{"formula": "TiFe2Al", "sg": "P4/mmm", "case": "-2.25% equibiaxial strain in (100), other strain components zero", "xc": "WC", "magnetic moment per atom [Bohr magnetons per atom]": 0.00, "observed": "unstrained TiFe2Al (phase not stated): saturation moment per atom = 0.0275 μB (4.2 K)"}